DFT results

* bare hexagonal La2O3(0001), ordered monolayer of the phosphonic acid C6H7O3P (R-PO(OH)2 → RPO3H* + H*, R = phenyl, H* on a surface anion), grafting density 3.74 molecules/nm², 2 per simulation cell: BEEF-vdW on rev-vdW-DF2 geometries (remark: this kind of calculation missed its lab check; such changes were mostly too negative; protons moved, so the layer isn't quite the equation's product; includes a rearrangement of the surface) ΔΦ (vacuum level shift, no band bending) -0.11 eV